Calculated properties

With DFT (r2SCAN), we obtain for Fe<sub>Ga</sub>–P<sub>N</sub> in wurtzite gallium nitride (charge -1, Cs symmetry, local vibrational mode: the highest of 3, mainly a stretch of Ga-P, in a phonon gap) a fraction of the mode's kinetic energy localized on the defect's P atom of 0.72, a kinetic energy fraction of the mode localized on a Ga neighbor at 2.20 Å from the defect P of 0.19, a kinetic energy fraction of the mode localized on a Fe neighbor at 2.21 Å from the defect P of 0.03 and a polar angle θ of the displacement relative to c (defect P) of 64 °.

Calculations on H* + Ti(CH<sub>3</sub>)Cl<sub>3</sub>* → CH<sub>4</sub>* + TiCl<sub>3</sub>* on Al-terminated Al<sub>3</sub>Ti(110) with harmonic transition-state theory on RPBE//rev-vdW-DF2 (remark: the barrier may be far too high, as the path may not begin at the reactant's lowest pose) yield a log10 of the forward rate constant in s⁻¹ at 200 °C, per site at unit coverages of 5.7, a log10 of the forward rate constant in s⁻¹ at 300 °C, per site at unit coverages of 7.1, a log10 of the forward rate constant in s⁻¹ at 400 °C, per site at unit coverages of 8.1 and a log10 k<sub>b</sub> (s⁻¹ per site, unit coverages) at 300 °C of -1.2.

With rev-vdW-DF2, we obtain for the reaction Mo(PhEt)2(g) → Mo(s) + 2 PhEt(g) (PhEt: ethylbenzene) (remark: this method missed its lab check, putting depositions too far uphill) a reaction energy (electronic) of -1.35 eV, a Gibbs free energy of reaction at 200 °C and 1 bar partial pressure of each gas of -2.31 eV, a Gibbs free energy of reaction at 300 °C and 1 bar partial pressure of each gas of -2.52 eV and a Gibbs free energy of reaction at 400 °C and 1 bar partial pressure of each gas of -2.72 eV.

Calculations on Co(SiH<sub>3</sub>)(CO)⁺ (rearranged isomer) → Co(SiH<sub>3</sub>) + CO⁺, gas phase with ωB97M-V//ωB97X-D3(BJ) (remark: not checked against measurements; spin-contaminated) yield an energy of dissociation at 0 K of 7.83 eV.

With r2SCAN-D4/SMD//B3LYP-D4, we obtain for the oxidation of the Ge–H bond in the germanium cluster model Ge(GeH<sub>3</sub>)<sub>2</sub>(OH)-H by HO<sub>2</sub>⁻ in water (3 further explicit waters, etchant at 1 mol/L, one-step oxidation) (remark: this method missed its lab check) a Gibbs free energy of activation from the separated reactants, Ge–O and H–O forming, Ge–H and O–O breaking, H transferred, T = 25 °C of 70.1 kJ/mol.

With DFT (r2SCAN), we obtain for a Zn atom (bonded to 4 O; 2.52 Å from the defect) at interstitial H (charge -1; as a hydroxyl; nearest metals Zn at 2.5 Å, In at 2.6 Å, In at 2.9 Å, In at 2.9 Å and In at 3.0 Å) in amorphous In-Zn oxide (In:Zn = 5:1) (remark: not checked against measurements; a learned potential made the glass; it may ionize in a larger cell; metals trap two of the electrons, and in HSE06 such forms are almost never as stable as charge +1; without the cell's charged background, about 0.2 eV higher per unit of positive charge; with the core hole its sign may differ) an initial-state zinc 1s core-electron binding energy minus its mean value in the film without defects of -0.16 eV and an initial-state chemical shift of the Zn 1s XPS binding energy from the same atom's defect-free value of 0.29 eV.

With rev-vdW-DF2, we obtain for an ordered monolayer of the thiol C6H5F9S (R-SH → RS* + ½ H2, R = 1H,1H,2H,2H-perfluorohexyl) on bare TiN(100) (3.74 molecules per nm², 2 per cell) (remark: this kind of calculation missed its lab check) a monolayer height, measured from the uncoated surface's highest atom to the molecules' highest atom with H omitted of 9.8 angstrom.

With DFT (PBEsol), we obtain for Y-doped antipolar orthorhombic Pbca HfO<sub>2</sub> with 6.25% Y on the cation sites and 1.56% charge-compensating O vacancies on the O sites (clamped to the polar phase's (001) plane at +2% biaxial strain, in its own lowest orientation, one quasi-random Hf30Y2O63 cell) (remark: not checked against measurements) a shortest lattice parameter of the pseudocubic cell of 4.947 angstrom, a b<sub>pc</sub> (a<sub>pc</sub> ≤ b<sub>pc</sub> ≤ c<sub>pc</sub>) of 5.134 angstrom and a longest pseudocubic axis of 5.346 angstrom.

Calculations on Ta<sub>Hf</sub> in ordered Hf<sub>0.5</sub>Zr<sub>0.5</sub>O<sub>2</sub> (space group Pc, No. 7) (polar orthorhombic phase, Hf and Zr in alternate (001) planes, charge -1, spin 1, about C1 symmetry, nucleus: Ta with 7 O at 2.11 to 2.30 Å, part of the defect and with the most spin) with DD-PBE0 on HSE06 geometries (remark: transition-metal guests' couplings missed their lab check; the orbital term is left out, and may be large; the isotropic part lacks core polarization) yield an A<sub>dip</sub>(¹⁸¹Ta) (A∥ = A<sub>iso</sub> + 2A_dip) of 15.5 MHz.

With r2SCAN+rVV10//rev-vdW-DF2, we obtain for the reaction HiPr-amd* → iPr-amd* + H* on Ni/Si-terminated NiSi(010) (axes b < a < c) (HiPr-amd: N,N'-diisopropylacetamidine, iPr-amd: N,N'-diisopropylacetamidinate) (remark: the same calculation in rev-vdW-DF2 missed its lab check) an activation energy from the adsorbed reactant of 1.11 eV and a transition-state level on the energy profile, with the gas-phase reactant as zero of -1.59 eV.

With hybrid DFT (HSE06), we obtain for C on N's site next to Si on N's site in beta-Si3N4 (space group P63/m) (charge +1, spin 1/2, on the N site with 3 Si at a mean 1.73 Å and the N site with 3 Si at a mean 1.73 Å, about C1 symmetry, nucleus: Si with 3 N at 1.73 to 1.76 Å and 1 C at 1.86 Å, 2.88 Å from the atom with the most spin) (remark: this charge is never the stable one) a Voronoi atomic spin population ρ of 0.009 electrons, a l = 0 projected spin population in the atom's PAW sphere of 0.003 electrons and a local p-channel spin population (PAW-sphere projection) of 0.003 electrons.

Calculations on a Cl atom (bonded to W, and to Rh of the surface) of intact adsorbed WOCl4 on adsorbate-free Rh(111) (coverage 1.01 per nm²) with PBEsol ΔSCF on r2SCAN+rVV10 geometries (remark: its lab check passed, but had no case like this; partly dissociated, with a bond stretched by over 18%; at best metastable, as a reacted form is lower) yield a BE(Cl 2p3/2) relative to the Fermi edge with single-line experimental calibration of 198.97 eV.

Calculations on gaseous SiMe2(NC4H8) (name: dimethyl(pyrrolidino)silicon) with G0W0@ωB97X-D3(BJ)//ωB97X-D3(BJ) (remark: not checked against measurements) yield a binding energy of occupied level 19, counted from the highest, with levels of like energy grouped of 22.0 eV, a binding energy of occupied level 20, counted from the highest, with levels of like energy grouped of 22.5 eV, a binding energy of occupied level 21, counted from the highest, with levels of like energy grouped of 23.3 eV, a binding energy of occupied level 22, counted from the highest, with levels of like energy grouped of 24.0 eV and a binding energy of occupied level 23, counted from the highest, with levels of like energy grouped of 28.0 eV.

Calculations on Cr on La's site in hexagonal La2O3 (space group P-3m1) (charge -1, spin 2, about C1 symmetry, nucleus: La with 7 O at 2.34 to 2.96 Å, 3.98 Å from the atom with the most spin) with hybrid DFT (HSE06) yield a Voronoi atomic spin population ρ of 0.003 electrons, an atomic d spin population ρ<sub>d</sub> (PAW sphere) of 0.002 electrons and an atomic f spin population ρ<sub>f</sub> (PAW sphere) of 0.001 electrons.

With hybrid DFT (HSE06), we obtain for Sc<sub>Al</sub>–H<sub>i</sub> in wurtzite aluminum nitride (charge 0, spin 1/2, about Cs symmetry, nucleus: N with 3 Al at 1.86 to 1.87 Å and 1 Sc at 2.05 Å, 2.44 Å from the atom with the most spin, mean of 2 alike) (remark: this charge is never the stable one) a local p-channel spin population (PAW-sphere projection) of 0.027 electrons.

With RPBE, we obtain for a Si DB backed by three O atoms near the Si<sub>0.5</sub>Ge<sub>0.5</sub>(001)/SiO<sub>2</sub> interface, Si<sub>0.5</sub>Ge<sub>0.5</sub> strained to Si (3.6 Å into the amorphous SiO2 from interface 2, total charge 0, reaction: Si-H + H′2 → Si-H′ + HH′) (remark: one path at one site in one model; an end point may not be fully relaxed; the same calculation in HSE06 missed its lab check) an E(initial) w.r.t. isolated passivated site (q = 0) + gas-phase H<sub>2</sub> of 0.63 eV and a transition state (TS) energy with the non-interacting neutral passivated defect and H<sub>2</sub> gas molecule as the reference of 2.81 eV.

Calculations on Ge randomly substituted for Ir in iridium (space group Fm-3m, No. 225) (12.0 per 100 lattice sites, atoms at rest, averaged over directions) with r2SCAN + Kubo-Greenwood on PBEsol geometries yield an electrical resistivity in the T → 0 limit of 57.7 μΩ cm and a concentration-normalised residual resistivity of the defects of 4.8 μΩ cm per % of sites.

Calculations on an O atom (bonded to 1 In and 2 Ga; 2.68 Å from the defect) at an O vacancy with one H 3.0 Å away (charge -1; as H on metal; the missing O was bonded to 2 Ga and 1 Zn; the metals nearest to the vacant site are Zn at 1.8 Å, In at 2.0 Å, In at 2.5 Å, Ga at 3.3 Å and Ga at 3.5 Å) in non-crystalline In–Ga–Zn oxide with [In]:[Ga]:[Zn] = 2:3:1 with HSE06 on r2SCAN geometries (remark: such values missed their lab check; a learned potential made the glass; metals trap two of the electrons, and in HSE06 such forms are almost never as stable as charge +1; includes a lasting rearrangement of the glass) yield a C_Q(¹⁷O) of 5.53 MHz.

Calculations on B<sub>i</sub> in palladium silicide (space group P-62m, No. 189) (another low site, B next to 6 Pd and 2 Si, host Si displaced off the lattice sites, 1.06 Å from the nearest ideal Si site) with RPBE on rescaled r2SCAN geometries (remark: not checked against measurements) yield an E − E<sub>ref</sub> (no ZPE, ref. = most stable site in r2SCAN, with B adjacent to 2 Si + 3 Pd) of 0.10 eV.

Calculations on the aqueous oxidation of the Si-Sn bond of SiH2(OH)-SnH3 (a cluster model of SiGeSn) by H2O2 (3 further explicit waters, etchant at 1 mol/L, an alternative to the lowest path found, multistep oxidation) with DLPNO-CCSD(T)/CBS//B3LYP-D4 plus ωB97M-V/SMD solvation (remark: this method missed its lab check) yield an activation free energy at 25 °C (largest rise from the reactants or any earlier minimum) of 88.0 kJ/mol.

With LAK on r2SCAN geometries, we obtain for an O atom (bonded to 2 In and 2 Ga; 3.84 Å from the defect) at interstitial H (charge +1; as a hydroxyl; nearest metals Ga at 2.3 Å, Zn at 2.3 Å, Ga at 2.4 Å, Ga at 2.5 Å and In at 2.8 Å) in non-crystalline In–Ga–Zn oxide with [In]:[Ga]:[Zn] = 1:4:1 (remark: such values missed their lab check; a learned potential made the glass) a C_Q(¹⁷O) of 2.21 MHz.

With DFT (PBEsol), we obtain for the band of the bend of SH bonded to Si and Zn (the lower in wavenumber of 2 such; one mode per cell) at the reacting site after the step S-H* + SiMe3(NMe2) → S-SiMe3* + HNMe2 on (110) face of zinc-blende ZnS covered with one H<sub>2</sub>S per outermost zinc atom, with one in three molecules dissociated into SH and H (1.2 nm² cell) (remark: not checked against measurements; the product may have lower forms; rough, from few k-points) an integrated IR absorption intensity per cell, summed over both in-plane polarisations of 52 km/mol.

Calculations on the band of the umbrella of CH3 bonded to Sn (2 modes per cell) at the reacting site after the step O-SnMe3* + H2O → O-SnMe2(OH)* + CH4 (earlier: SnMe4 binds at O-H and loses Me as CH4) on OH-terminated amorphous InGaZnO<sub>4</sub> (6.9 OH nm⁻²) (1.2 nm² cell) with DFT (PBEsol) (remark: such values missed their lab check in r2SCAN+rVV10; one small patch, and a learned potential made the glass; another conformer than in r2SCAN+rVV10; the product may have lower forms) yield a mean harmonic wavenumber weighted by IR intensity of 1152 cm^-1.

Calculations on gaseous SF3Cl (name: chlorotrifluorosulfur) with binary-encounter-Bethe (BEB) theory on G0W0 levels//ωB97X-D3(BJ) (remark: this method missed its lab check) yield a maximum total ionisation cross section by electron impact of 9.34 Å².